formula & symmetry & case & functional & remark & E_vac − E_CBM [eV] \\
\hline
ordered TiS1.5Se0.5 & Cm & isolated sheet, 3 layers & PBE+D3(BJ) & doubtful & 5.85 \\
LaSi2NbO8 & I-4m2 & (100) surface, 6.9 Å film & GGA-PBEsol & - & 4.59 \\
AlInTeSe & - & sheet & r²SCAN & doubtful & 3.71 \\
BaSrCl4 & P4/mmm & (101) surface, 16.3 Å film & r²SCAN & - & 1.71 \\
BiSbSeTe2 & P2/m & sheet, 2 layers & r2SCAN+D3(BJ) & - & 4.43 \\
B2CSe & R3m & sheet, 1 layer & rev-vdW-DF2 & doubtful & 3.82 \\
Hf3S4Se2 & C2/m & isolated sheet, 1 layer & PBE+D3(BJ) & - & 5.06 \\
α-PbO & P4/nmm & sheet, 2 layers & WC & - & 2.14 \\
ordered Hf0.5Ti0.5O2 & C2 & (100) surface plane, 4.9 Å film & GGA-PBEsol & - & 4.18 \\
ordered In0.5Ga0.5Se & P6_3mc & isolated sheet, 1 layer & HSE06@PBE & doubtful & 3.94 \\
NaBiSe2 & R3m & (11-20) surface, 4.9 Å film & HSE06@PBE & - & 3.76 \\
ScZnAlO4 & R3m & (11-20) surface, 4.8 Å film & r²SCAN & - & 2.54 \\